DFT results

According to r2SCAN with semicore states, an O atom (bonded to 2 In and 1 Ga at 1.83 to 2.18 Å) in amorphous In-Ga-Zn oxide (In:Ga:Zn = 2:3:1) (defect-free, quenched sample 5) (remark: such values missed their lab check; a learned potential made the glass) has a quadrupole coupling C_Q of ¹⁷O of 4.13 MHz. At the r2SCAN-D4//ωB97X-D3(BJ) level, the gas-phase dissociative electron attachment e⁻ + MoCl4(thf)2 → MoCl4(thf)⁻ + THF (thf: tetrahydrofuran) (remark: not checked against measurements) shows a thermochemical threshold energy at 0 K of -1.65 eV. According to r²SCAN, vacancy-assisted Cd migration in HfC (Fm-3m) (substitutional on the C site, paired with V_C) (remark: not checked against measurements) has a solute-vacancy binding energy (positive if they attract) of 0.15 eV. According to r2SCAN-D4/SMD//B3LYP-D4 with no outer waters, the aqueous conversion of [Al(C2H4NO2)(H2O)4]²⁺ (octahedral, singlet, ligand bound by 1 amine N and 1 carboxyl O) to [Al(C2H5NO2)(OH)(H2O)4]²⁺ (octahedral, singlet, ligand bound by 1 carboxyl O, protonated at amine N) (balanced by liquid water; ligand, in any protonation state: glycinate) (remark: not checked against measurements) has a standard Gibbs energy change at 25 °C of -6.5 kJ/mol.